[r2SCAN] ferroelectric orthorhombic (Pca2_1) Hf₀.₅Zr₀.₅O₂ with 1.56% uncompensated oxygen vacancies (per O site), (001)-oriented film at -2% epitaxial strain, biaxial, one Hf₁₆Zr₁₆O₆₃ special quasirandom structure, uniform switching in which polar layers become spacers and vice versa (remark: not checked against measurements): ferroelectric switching barrier = 62.1 meV per formula unit, energy difference between the reversed and initial states at fixed dopant positions = 6.4 meV per formula unit, spontaneous polarization Ps (half the switched charge along c) = 58.9 μC/cm2
[LDA] polar orthorhombic (Pca21) Hf0.5Zr0.5O2 with La on 6.25% of the cation sites and compensating vacancies on 1.56% of the O sites, (001) film at -3% biaxial strain, one quasi-random Hf15Zr15La2O63 cell, lowest unconstrained path found for polarization reversal in 32 formula units (remark: not checked against measurements; the path passes a structure below both polar states): ferroelectric switching barrier = 24.1 meV per formula unit
[HSE06 on r2SCAN+rVV10 geometries] polar orthorhombic (Pca21) HfO₂ with Sr on 3.12% of the cation sites and compensating vacancies on 1.56% of the O sites, (111) film, -1% biaxial strain, Hf₃₁SrO₆₃ SQS cell, homogeneous polarization switching via the tetragonal phase (remark: not checked against measurements; the tetragonal structure is distorted): ferroelectric switching barrier = 59.1 meV per formula unit
[r2SCAN+rVV10] polar orthorhombic (Pca21) ZrO2 with Ge on 6.25% of the cation sites, (001) film at 0% biaxial strain, one quasi-random Zr30Ge2O64 cell, uniform polarization reversal with oxygen crossing the cation planes, through Pbcm (remark: not checked against measurements): ferroelectric switching barrier = 150.7 meV per formula unit, energy difference between the reversed and initial states at fixed dopant positions = 0.3 meV per formula unit, spontaneous polarization Ps (half the switched charge along c) = 77.2 μC/cm2
[HSE06 on r2SCAN+rVV10 geometries] wurtzite Al₀.₈₃Sc₀.₁₇N with 16.7% In on the cation sublattice, stress-free, one Al₃₂Sc₈In₈N₄₈ SQS, most favourable unconstrained ferroelectric reversal path identified in a cell of 48 f.u. (remark: not checked against measurements): ferroelectric switching barrier = 79.6 meV per formula unit
[r2SCAN+rVV10] polar orthorhombic (Pca21) ZrO₂ with Cd on 6.25% of the cation sites and compensating vacancies on 3.12% of the O sites, stress-free, single Zr₃₀Cd₂O₆₂ special quasirandom structure, collective polarization reversal through the nonpolar tetragonal intermediate (remark: not checked against measurements): ferroelectric switching barrier = 32.2 meV per formula unit, energy difference between the reversed and initial states at fixed dopant positions = 25.6 meV per formula unit, spontaneous polarization Ps (half the switched charge along c) = 44.7 μC/cm2
[HSE06 on r2SCAN+rVV10 geometries] polar orthorhombic (Pca21) Hf0.5Zr0.5O2 with Ti on 9.38% of the cation sites, stress-free, one quasi-random Zr15Hf14Ti3O64 cell, lowest unconstrained path found for polarization reversal in 32 formula units (remark: not checked against measurements; may be too low; the saddle is unconfirmed): ferroelectric switching barrier = 25.7 meV per formula unit
[r2SCAN+rVV10] polar orthorhombic (space group No. 29) ZrO₂ co-substituted with Gd (3.12% of cation sites) and Ga (3.12% of cation sites) plus compensating O-site vacancies (1.56% of O sites), stress-free, single Zr₃₀GdGaO₆₃ special quasirandom structure, collective polarization reversal through the Pbcm intermediate with oxygen crossing the cation planes (remark: not checked against measurements): ferroelectric switching barrier = 117.7 meV per formula unit, energy difference between the reversed and initial states at fixed dopant positions = 4.3 meV per formula unit, spontaneous polarization Ps (half the switched charge along c) = 68.1 μC/cm2